Calculated properties

crystal	symmetry	case	experimental value	method	remark	formation energy [eV per atom]
CdSiCO	P3m1	-	-	DFT (PBEsol)	-	0.27
HfTiGeSi3	C2, No. 5	-	-	DFT (PBE)	-	-0.47
SiSBr2	C2/m, No. 12	-	-	rVV10	-	-0.29
Pb2TiRuO6	P4/mmm, No. 123	-	-	DFT (PBE)	-	-1.63
Mg2MoB6	P6/mmm	-	-	PET-OMat-S (machine-learned potential)	-	-0.22
Mo4SeTe7	P3m1, No. 156	-	-	rVV10	doubtful: it includes the strain energy of another functional's geometry	-0.17
SnO	Fm-3m, No. 225	-	SnO (P4/nmm): formation enthalpy -285.8 kJ/mol (298 K)	rev-vdW-DF2	-	-1.02
PbLi6Sc	R-3m, No. 166	-	-	PET-OMat-S (machine-learned potential)	-	-0.04
CuCrTiSe4	Ima2, No. 46	-	-	MACE-MPA-0 (machine-learned potential)	doubtful	-0.72
NbSnS4	-	2D sheet	-	DFT (PBE)	-	-0.66
Y4S5O	Cm, No. 8	-	-	DFT (PBEsol)	doubtful: it includes the strain energy of another functional's geometry	-2.45
PdCrO2	C2/m, No. 12	-	-	DFT (PBE)	-	-1.42
CdMgS2	P-6m2, No. 187	-	-	rVV10	-	-0.89
NaCrAs2O7	P21, No. 4	-	-	PBE+U	-	-1.95
AuCuSn2	P-3m1, No. 164	-	-	DFT (PBEsol)	-	-0.16
Al4P3N	P-43m, No. 215	-	-	DFT-LDA	-	-0.74
Ca2Bi2Se5	P-3m1, No. 164	-	-	rev-vdW-DF2	-	-1.14
WS3	P6/mmm	-	-	r2SCAN meta-GGA	doubtful: it includes the strain energy of another functional's geometry	-0.09
Ti4GaAl3	Pmmm, No. 47	-	-	optB86b-vdW	doubtful: it includes the strain energy of another functional's geometry	-0.44
MgZn4CdSe6	C2, No. 5	-	-	PBE+D3	doubtful: it includes the strain energy of another functional's geometry	-0.77
SnZrWSe6	P3m1	-	-	DFT-LDA	doubtful: it includes the strain energy of another functional's geometry	-0.59
Li2AgTl	Fm-3m	-	-	PET-OMat-S (machine-learned potential)	-	-0.24
CsTlSn2Cl6	P4/mmm, No. 123	-	-	DFT (PBEsol)	-	-1.22
CaZnO2	Cmmm, No. 65	-	-	DFT-LDA	-	-2.30
Be2ZnCd3SSe5	P3m1, No. 156	-	-	PET-OMAD-S (machine-learned potential)	-	-0.58
MnFe3Ge8	C222, No. 21	-	-	PET-OMat-S (machine-learned potential)	-	-0.06
TaZrC2	P4/mmm, No. 123	-	-	r2SCAN meta-GGA	-	-0.90
Sc2TiAlO6	P4/mmm	-	-	MACE-MPA-0 (machine-learned potential)	-	-2.94
LaAlO3	P3m1, No. 156	-	LaAlO3 (perovskite, R-3c): formation enthalpy -1801.6 kJ/mol, or -3.7345 eV/atom (298 K)	SevenNet-0 (machine-learned potential)	doubtful: it relaxed to a cell whose proportions differ from the given one's by over 8%	-2.81
TiSiC2	P63mc, No. 186	-	-	rVV10	doubtful: it includes the strain energy of another functional's geometry	-0.13
SnGe2Si7	R3m, No. 160	-	-	DFT (PBE)	-	0.08
Ba2YCu4O8 (Y124)	-	-	-	r2SCAN meta-GGA	doubtful: it includes the strain energy of another functional's geometry	-1.89